Computed values

r2SCAN+rVV10 gives an uncharged 180° domain wall in an NbOI2-type monolayer of NbOClI (Cl and I on alternate bridges, with the metals paired across Cl) (started within a pair of chains, two walls per 2 cells) (remark: not checked against measurements; the wall may be at a saddle, and functionals differ widely) a wall energy (negative if stripes are preferred) of 0.95 meV/Å and a peak polar displacement between the walls as a share of the uniform layer's of 0.94.
r2SCAN+rVV10 predicts that an uncharged 180° domain wall in SnS-type GeSe monolayer (at +2% strain along the armchair axis with the other axis held, started on a row with an upper metal, two walls per 6 cells) (remark: not checked against measurements; the wall may be at a saddle, and functionals differ widely) has a wall energy (negative if stripes are preferred) of 191.81 meV/Å and a peak polar displacement between the walls as a share of the uniform layer's of 1.06.